At the r²SCAN level, an O atom (bonded to 1 In, 1 Ga and 1 Zn; 2.65 Å from the defect) at interstitial H (charge -1; as H on metal; nearest metals Ga at 1.6 Å, Zn at 2.4 Å, Ga at 3.3 Å, Zn at 3.4 Å and Zn at 3.5 Å) in low-density a-InGaZnO4 (ρ = 4.75 g/cm³) (remark: not checked against measurements; a learned potential made the glass; usually not the lowest form at this charge; without the cell's charged background, about 0.2 eV higher per unit of positive charge; with the core hole its sign may differ) shows an O 1s binding energy shift in the initial-state approximation, relative to the O mean in the pristine film of -0.37 eV and an initial-state ΔBE(O 1s) vs. the same atom without the defect of -0.03 eV.